Calculated properties

crystal; symmetry; theory; shear modulus of elasticity [GPa]; E-modulus [GPa]
AlN3Zr4; P63/mmc; r²SCAN; 123; 303
F6NiPt; R-3; r2SCAN+U; 31; 78
AsMg2P3Sn2; C2; r2SCAN+rVV10; 28; 73
BaNd2NiO5; Immm; r2SCAN+U; 63; 163
In2N4SnZn; I-42m; r²SCAN; 61; 159
I2OSr2; Ibam; r²SCAN; 10; 28
Li2NiO2; P-3m1; r2SCAN+U; 83; 206
MgN2Ti; I41/amd; r²SCAN; 173; 415